{"compound": "TiCu2", "space_group": "P6/mmm", "method": "PET-OMAD-S (machine-learned potential)", "bulk modulus B0 [GPa]": 137}